Computed values

amorphous In-Ga oxide (In:Ga = 1:5), Ga atom (bonded to 5 O; 2.84 Å from the defect) at an O vacancy (charge +2; the missing O was bonded to 3 Ga; nearest metals Ga at 2.0 Å, Ga at 2.0 Å, Ga at 2.3 Å, Ga at 2.8 Å and Ga at 3.0 Å) by r2SCAN meta-GGA (remark: such values missed their lab check; a learned potential made the glass) => ⁷¹Ga quadrupolar coupling constant C_Q 27.0 MHz, asymmetry parameter η of the electric field gradient tensor 0.69
amorphous Ga2O3, Ga atom (bonded to 6 O; to 4 O without the defect; 3.91 Å from the defect) at an O vacancy (charge +2; the missing O was bonded to 3 Ga; nearest metals Ga at 1.6 Å, Ga at 2.5 Å, Ga at 2.7 Å, Ga at 3.2 Å and Ga at 3.3 Å) by HSE06 on r²SCAN geometries (remark: such values missed their lab check; a learned potential made the glass) => ⁷¹Ga quadrupolar coupling constant C_Q 14.7 MHz
amorphous In-Ga-Zn-O (In:Ga:Zn = 1:4:1), Ga atom (bonded to 6 O; 3.46 Å from the defect) at interstitial H (charge -1; as a hydroxyl; nearest metals Ga at 2.4 Å, Ga at 2.5 Å, Ga at 2.6 Å, Ga at 3.0 Å and In at 3.1 Å) by LAK on r²SCAN geometries (remark: such values missed their lab check; a learned potential made the glass; metals trap two of the electrons, and in HSE06 such forms are almost never as stable as charge +1) => ⁷¹Ga quadrupolar coupling constant C_Q -24.4 MHz
amorphous In-Ga mixed oxide with a molar In-to-Ga ratio of 1:2, Ga atom (bonded to 4 O; 3.31 Å from the defect) at an O vacancy holding one H (charge -1; as H on metal; the missing O was bonded to 1 In and 2 Ga; nearest metals Ga at 1.5 Å, In at 1.6 Å, Ga at 2.3 Å, Ga at 3.3 Å and In at 3.4 Å) by HSE06 on r²SCAN geometries (remark: such values missed their lab check; a learned potential made the glass; metals trap two of the electrons, and in HSE06 such forms are almost never as stable as charge +1) => ⁷¹Ga quadrupolar coupling constant C_Q 15.3 MHz
amorphous Ga-Zn mixed oxide with a molar Ga-to-Zn ratio of 5:1, Ga atom (with a share of the trapped electrons; neighbours O at 1.87, 1.99 and 2.01 Å; nearest metal Ga at 2.53 Å; 1.18 Å from the defect) at an O vacancy with one H 2.0 Å away (charge -1; as H on metal; the missing O was bonded to 3 Ga; the metals nearest to the vacant site are Ga at 1.2 Å, Ga at 1.5 Å, Ga at 2.9 Å, Ga at 3.3 Å and Ga at 3.5 Å) by HSE06 on r²SCAN geometries (remark: such values missed their lab check; a learned potential made the glass; metals trap two of the electrons; includes a lasting rearrangement of the glass) => ⁷¹Ga quadrupolar coupling constant C_Q 30.3 MHz, asymmetry parameter η of the electric field gradient tensor 0.79
amorphous In-Ga-Zn-O (In:Ga:Zn = 1:3:6), Ga atom (bonded to 4 O; 3.12 Å from the defect) at interstitial H (charge -1; as H on metal; nearest metals Zn at 1.6 Å, In at 2.2 Å, Zn at 2.6 Å, Ga at 2.7 Å and Ga at 3.1 Å) by r2SCAN meta-GGA (remark: such values missed their lab check; a learned potential made the glass; usually not the lowest form at this charge; includes a lasting rearrangement of the glass) => ⁷¹Ga quadrupolar coupling constant C_Q -12.4 MHz, asymmetry parameter η of the electric field gradient tensor 0.74
amorphous Ga-Zn oxide (Ga:Zn = 1:5), Ga atom (bonded to 4 O; 3.59 Å from the defect) at interstitial H (charge -1; as H on metal; nearest metals Zn at 1.7 Å, Zn at 1.8 Å, Zn at 2.8 Å, Zn at 3.3 Å and Zn at 3.4 Å) by HSE06 on r²SCAN geometries (remark: such values missed their lab check; a learned potential made the glass; usually not the lowest form at this charge) => ⁷¹Ga quadrupolar coupling constant C_Q 8.1 MHz
amorphous In-Ga mixed oxide with a molar In-to-Ga ratio of 1:1, Ga atom (bonded to 4 O; to 5 O without the defect; 2.96 Å from the defect) at an O vacancy holding two H (charge +2; as one H on metal and a hydroxyl; the missing O was bonded to 2 In and 2 Ga; nearest metals Ga at 2.0 Å, In at 2.3 Å, Ga at 2.3 Å, In at 3.0 Å and In at 3.3 Å) by LAK on r²SCAN geometries (remark: such values missed their lab check; a learned potential made the glass; the sign means little, as η is near 1) => ⁷¹Ga quadrupolar coupling constant C_Q 30.6 MHz
amorphous In-Ga mixed oxide with a molar In-to-Ga ratio of 3:1, Ga atom (bonded to 5 O; 2.88 Å from the defect) at interstitial H (charge -1; as H on metal; nearest metals Ga at 1.7 Å, In at 2.3 Å, Ga at 2.9 Å, Ga at 3.2 Å and In at 3.3 Å) by LAK on r²SCAN geometries (remark: such values missed their lab check; a learned potential made the glass; usually not the lowest form at this charge; the sign means little, as η is near 1) => ⁷¹Ga quadrupolar coupling constant C_Q -11.8 MHz
amorphous Ga-Zn oxide (Ga:Zn = 1:1), Ga atom (bonded to 4 O; 3.22 Å from the defect) at interstitial H (charge -1; as H on metal; nearest metals Zn at 1.6 Å, Zn at 2.0 Å, Zn at 3.2 Å, Ga at 3.2 Å and Zn at 3.5 Å) by r2SCAN meta-GGA (remark: such values missed their lab check; a learned potential made the glass; usually not the lowest form at this charge; the sign means little, as η is near 1) => ⁷¹Ga quadrupolar coupling constant C_Q 17.6 MHz, asymmetry parameter η of the electric field gradient tensor 0.99
amorphous In-Ga-Zn oxide (In:Ga:Zn = 2:3:1), Ga atom (bonded to 5 O; 3.65 Å from the defect) at an O vacancy holding two H (charge +2; as one H on metal and a hydroxyl; the missing O was bonded to 1 In, 2 Ga and 1 Zn; nearest metals Ga at 1.8 Å, Ga at 2.3 Å, In at 2.4 Å, Zn at 2.8 Å and Ga at 3.4 Å) by HSE06 on r²SCAN geometries (remark: such values missed their lab check; a learned potential made the glass) => ⁷¹Ga quadrupolar coupling constant C_Q 10.4 MHz
amorphous In-Ga-Zn-O (In:Ga:Zn = 1:3:2), Ga atom (bonded to 4 O; 2.83 Å from the defect) at an O vacancy (charge 0; the missing O was bonded to 1 In and 2 Ga; nearest metals Ga at 1.8 Å, In at 1.8 Å, Ga at 2.8 Å, Ga at 3.3 Å and Zn at 3.3 Å) by LAK on r²SCAN geometries (remark: such values missed their lab check; a learned potential made the glass) => ⁷¹Ga quadrupolar coupling constant C_Q -13.3 MHz